Calculations on a bilayer of α-In2Se3 (fourfold side down) on α-In2Se3 (fourfold side up) sliding from AcBbA BcCaB to AcBbA CaAbC stacking (under a vertical pressure of 1 GPa, sites lettered from the bottom, anions in capitals) with r²SCAN+rVV10 (remark: not checked against measurements; a layer's own planes slip at some shifts, so it may keep its form only by symmetry; a change to the β form may be easier than sliding) yield a sliding activation barrier E_a of 31.63 meV per unit cell and an interlayer sliding barrier per unit area of 2.252 meV Å⁻².